{"formula": "ThPtIn", "sg": "P-62m", "case": "(11-21) surface, ending in PtIn over Th", "xc": "r²SCAN", "work function φ [eV]": 3.95}
{"formula": "beta1-AlCu₃", "case": "dilute Zr impurity", "xc": "r²SCAN", "remark": "it replaces Al", "heat of solution ΔH_sol at the solubility limit [eV]": 1.60, "ΔV on adding the solute [Å³ per solute atom]": 9.5}
{"formula": "triclinic NbS₃", "case": "P substitutional on S, Wyckoff 2i, at 0.04 0.13 0.84 in direct coordinates", "xc": "r²SCAN+rVV10 with HSE06 band edges", "N_unpaired (q = +1)": 0.00, "N_unpaired (q = 0)": 1, "N_unpaired (q = -1)": 0.00}
{"formula": "Rh₃Pa₃Sb₄", "sg": "I4̄3d", "case": "self-trapped hole (STH)", "xc": "r²SCAN", "remark": "no self-trapped carrier was found", "self-trapping energy [eV]": 0.00}
{"formula": "anatase TiO₂", "case": "interstitial Fe", "xc": "r²SCAN with HSE06 band edges", "remark": "further charges may be stable", "N_unpaired (q = +4)": 4, "N_unpaired (q = +3)": 5, "N_unpaired (q = +2)": 4, "N_unpaired (q = +1)": 3}
{"formula": "Cu3VTe3S", "sg": "R3m", "case": "(11-20) surface, ending in Te (out of CuTe) over Cu (out of CuTe) and CuVTeS", "xc": "r²SCAN", "computed band gap at the surface [eV]": 0.60}
{"formula": "V₄GaS₈(110) slab", "sg": "F4̄3m", "case": "terminated by S over S and V", "xc": "r²SCAN", "surface energy σ [J/m²]": 0.60}
{"formula": "Sb₂S₃(001) slab", "sg": "C2/m", "case": "terminated by S over Sb", "xc": "r²SCAN+rVV10", "computed band gap at the surface [eV]": 1.23}
{"formula": "Mn3Sn2Ge", "sg": "P6/mmm", "case": "(10-10) surface, ending in MnGe over Sn", "xc": "r²SCAN", "work function φ [eV]": 4.28}
{"formula": "VTaO₅", "sg": "P2₁/c", "case": "Cl substitutional on O, 4e site (0.42, 0.24, 0.55)", "xc": "r²SCAN with HSE06 band edges", "remark": "further charges may be stable", "ZPL for capture of a valence-band hole (initial charge state 0) [eV]": 2.85, "Franck-Condon shift dFC for capture of a hole by a center of charge 0 [eV]": 1.06, "mean phonon energy ħω for hole capture at q = 0 [meV]": 84, "lower-bound Huang-Rhys factor for capture of a hole by the defect with charge 0": 12.6, "classical NMP hole-capture barrier (initial charge state 0) [eV]": 0.76, "photoluminescence peak energy for radiative recombination of a valence-band hole with the defect in charge state 0 [eV]": 1.79}
{"formula": "MnNdGeH(001) slab", "sg": "P4/nmm", "case": "terminated by 2 H over Nd and, on the other side, terminated by Nd over Ge", "xc": "r²SCAN", "surface energy averaged over both terminations [J/m²]": 1.55, "mean tensile surface stress averaged over in-plane directions [N/m]": 0.4}
{"formula": "CuLaOS(101) slab", "sg": "P4/nmm", "case": "terminated by La over CuO", "xc": "r²SCAN", "shift of the outer La atoms toward the vacuum, relative to the slab midplane [angstrom]": -0.08}
{"formula": "Cu2CdSiSe3S", "sg": "Cm", "case": "Cu vacancy", "xc": "HSE", "(0/-1) thermodynamic transition level above the valence band edge [eV]": 0.08, "(0/-1) thermodynamic transition level below the conduction band edge [eV]": 1.60}
{"formula": "Mg₂OS(001) slab", "sg": "Pmmn", "case": "terminated by MgS over O", "xc": "r²SCAN", "shift of the outer S atoms toward the vacuum, relative to the slab midplane [angstrom]": 0.11, "shift of the outer Mg atoms toward the vacuum, relative to the slab midplane [angstrom]": -0.05}
{"formula": "CdCON₂H₄Cl₂", "sg": "P1̄", "case": "S substitutional on Cl, Wyckoff 2i, at 0.19 0.69 0.99 in direct coordinates", "xc": "r²SCAN+rVV10 with HSE06 band edges", "ZPL energy for electron capture by the 0 charge state [eV]": 3.60, "reorganisation energy λ for electron capture by a centre of charge 0 [eV]": 0.86, "mean phonon energy of the q → q − 1 electron-capture transition with q = 0 [meV]": 51, "Huang–Rhys factor (lower bound) for electron capture in the 0 charge state": 16.7, "classical barrier for nonradiative electron capture in the 0 charge state [eV]": 2.20, "Eem (radiative e⁻ capture, initial charge 0) [eV]": 2.74}
{"formula": "Bi₃SbTe₆(0001) slab", "sg": "R3̄m", "case": "terminated by 4 Te over Bi₃Sb, from the bulk band edges", "xc": "r²SCAN+rVV10", "E_vac − E_CBM [eV]": 4.47}
{"formula": "Sc₃Te(010) slab", "sg": "Cmcm", "case": "terminated by Te over 2 Sc", "xc": "r²SCAN", "mean tensile surface stress (τ11 + τ22)/2 [N/m]": 1.1}
{"formula": "Ru₃Co", "sg": "P6̄m2", "case": "dilute Al impurity", "xc": "r²SCAN", "remark": "it replaces Co", "heat of solution ΔH_sol at the solubility limit [eV]": 0.20, "ΔV on adding the solute [Å³ per solute atom]": 3.1}
{"formula": "AlIn₃Cu₄Se₈(015̄) slab", "sg": "P1", "case": "terminated by 2 Se over Cu₄In₃AlSe₆, from the bulk band edges", "xc": "r²SCAN", "E_vac − E_CBM [eV]": 4.77}
{"formula": "In₂O₅P(102̄) slab", "sg": "P1̄", "case": "terminated by O over O and O", "xc": "r²SCAN", "computed band gap at the surface [eV]": 2.27}
{"formula": "NiSi₆₄(111) slab", "sg": "P4̄3m", "case": "terminated by Ni over 16 Si", "xc": "r²SCAN", "work function φ [eV]": 4.85}
{"formula": "Hf2RhIrAs2", "sg": "Pm", "case": "Si on As's site, site 1b at 0.62 0.5 0.38", "xc": "HSE", "(0/-1) thermodynamic transition level above the valence band edge [eV]": 0.01, "(0/-1) thermodynamic transition level below the conduction band edge [eV]": 0.55}
{"formula": "MoCuTeO₆", "sg": "P2₁2₁2", "xc": "r²SCAN+rVV10", "nearest-neighbour bond length d(Mo–O) [angstrom]": 1.71, "nearest-neighbour bond length d(Te–O) [angstrom]": 1.90, "nearest-neighbour bond length d(Cu–O) [angstrom]": 1.93}
{"formula": "AlCu₂BSe₄", "sg": "I4̄", "case": "interstitial H", "xc": "r²SCAN with HSE06 band edges", "(+1/-1) thermodynamic transition level above the valence band edge [eV]": 0.62, "(+1/-1) thermodynamic transition level below the conduction band edge [eV]": 2.02}
{"formula": "LaSb₃O₉", "sg": "Cmcm", "case": "W substitutional on Sb, 8f site at (0, 0.38, 0.59)", "xc": "r²SCAN with HSE06 band edges", "remark": "further charges may be stable", "ZPL for capture of a valence-band hole (initial charge state 0) [eV]": 3.11, "Franck-Condon shift dFC for capture of a hole by a center of charge 0 [eV]": 0.88, "mean phonon energy ħω for hole capture at q = 0 [meV]": 82, "lower-bound Huang-Rhys factor for capture of a hole by the defect with charge 0": 10.8, "classical NMP hole-capture barrier (initial charge state 0) [eV]": 1.41, "photoluminescence peak energy for radiative recombination of a valence-band hole with the defect in charge state 0 [eV]": 2.23}
{"formula": "BaSb₂Se₄", "sg": "P2₁/c", "case": "Te substitutional on Sb, 4e site at (0.01, 0.51, 0.36), most favorable growth conditions for the defect", "xc": "r²SCAN+rVV10 with HSE06 band edges", "energy of formation for net charge +1 with the electron chemical potential at the VBM [eV]": -0.38, "energy of formation for net charge -1 with the electron chemical potential at the VBM [eV]": 1.43}
{"formula": "Ba₂CuB₂O₆(100) slab", "sg": "C2/m", "case": "terminated by Ba over O", "xc": "r²SCAN", "surface energy σ [J/m²]": 0.71}
{"formula": "TiHf₃Si₄(012) slab", "sg": "Pm", "case": "terminated by Si over Si and HfTi and, on the other side, terminated by 2 Si over 2 Hf", "xc": "r²SCAN", "surface energy averaged over both terminations [J/m²]": 1.58, "mean tensile surface stress averaged over in-plane directions [N/m]": 2.1}
{"formula": "double perovskite NbTmBa₂O₆", "case": "K substitutional on Ba", "xc": "r²SCAN with HSE06 band edges", "ZPL energy for electron capture by the 0 charge state [eV]": 3.88, "reorganisation energy λ for electron capture by a centre of charge 0 [eV]": 1.26, "mean phonon energy of the q → q − 1 electron-capture transition with q = 0 [meV]": 52, "Huang–Rhys factor (lower bound) for electron capture in the 0 charge state": 24.4, "classical barrier for nonradiative electron capture in the 0 charge state [eV]": 1.36, "Eem (radiative e⁻ capture, initial charge 0) [eV]": 2.61}
{"formula": "Cu₂SrO₂(001) slab", "sg": "I4₁/amd", "case": "terminated by half a plane of SrO₂ over 2 Cu, from the bulk band edges", "xc": "r²SCAN", "IP [eV]": 3.65}
{"formula": "Cd0.857Ge0.143Te", "sg": "F-43m", "case": "random alloy", "xc": "r²SCAN+rVV10", "cell volume per atom [A^3/atom]": 34.5}
{"formula": "wurtzite InAs", "sg": "P63mc", "case": "O on As's site", "xc": "HSE", "(+1/0) thermodynamic transition level above the valence band edge [eV]": 0.47, "(+1/0) thermodynamic transition level below the conduction band edge [eV]": 0.00}